Calculated properties

1. SnFeAgSe4 [Imma], under biaxial strain of +2% in the (001) plane: HSE06 (remark: doubtful) calculated E_gap 0.33 eV
2. InSiTe3 [P-31m], shear strain of +1.5% between the [11-20] and [1-100] directions: HSE06+D3(BJ) calculated min. direct gap 1.250 eV, optical transition energy (median) 4.017 eV
3. Ag5Pd4 [Immm], under biaxial strain of -3% in the (100) plane: HSE06 D(E) averaged from about 0.2 eV below to about 0.2 eV above EF 0.227 states/eV per atom, E(ε) − E(0) 18.04 meV atom⁻¹, avg. in-plane stress (+ = tension) -5.832 GPa
4. V2Sn3S10 [C2/m]: rVV10 cell volume per atom 21.9 A^3/atom
5. CoTiY2Si2 [P-4m2]: PBEsol D(E) averaged from about 0.2 eV below to about 0.2 eV above EF 0.977 states/eV per atom, spin polarisation in the vicinity of the Fermi level 9.59 %, largest atomic spin magnetic moment 0.204 Bohr magnetons
6. Cs2TeO2F4 [I4/mmm]: r2SCAN effective mass of electrons 0.92 m₀
7. C10H12As2O4 [P-1]: r²SCAN+D4 (remark: doubtful) harmonic average of the effective mass of holes over crystal directions 3.728 m₀
8. Cu3Sn [P63/mmc], +1.2% biaxial strain in the (11-20) plane: PET-MAD-S 1.6 (machine-learned potential) E(ε) − E(0) 1.960 meV atom⁻¹, avg. in-plane stress (+ = tension) 1.819 GPa
9. Pd9Pb2Ge [P-3m1]: LDA D(E) averaged from about 0.4 eV below to about 0.4 eV above EF 0.459 states/eV per atom
10. Ca4PBiS [I4mm], P = 1 GPa: r2SCAN a-axis lattice constant 5.065 Å, c-axis length 15.81 Å, mass per unit volume 3.539 g/cc, mean NN distance 2.747 Å, average Ca-site bond length (2 nearest neighbors) 2.723 Å
11. LuAgRb2F6 [Fm-3m]: PET-MAD-S 1.6 (machine-learned potential) longitudinal sound speed in the polycrystalline material 3.523 km/s, S-wave velocity of the polycrystalline material 1.652 km/s, Debye temperature from elastic wave velocities 210.1 K
12. BAl2Sb2As [P3m1]: SevenNet-0 (machine-learned potential) elastic constant C44 15.67 GPa, Voigt-Reuss-Hill Poisson ratio ν_VRH 0.363, hardness (Vickers, empirical estimate) 2.777 GPa, longitudinal sound speed in the polycrystalline material 4.361 km/s, S-wave velocity of the polycrystalline material 2.023 km/s, Debye temperature from elastic wave velocities 236.5 K
13. Ni6Mn [C2/m]: MEAM (force field) lowest Γ-point phonon frequency excluding acoustic modes (imaginary reported as negative) 139.3 cm^-1
14. Cs2SiF6 (cesium hexafluorosilicate) [Fm-3m], under biaxial strain of +2% in the (111) plane: HSE06 calculated E_gap 8.97 eV
15. HfIrSb [P4/nmm]: LDA calculated E_gap 0.00 eV
16. CuYBaTe2Se [Cmc21]: PET-OMat-S (machine-learned potential) lowest Γ-point phonon frequency excluding acoustic modes (imaginary reported as negative) 33.02 cm^-1